PBE run on tetragonal PbTiO3 (space group P4mm), +1.6% uniaxial strain along [001] finished: energy relative to the unstrained cell = 0.132 meV/atom, uniaxial stress, positive in tension = 0.471 GPa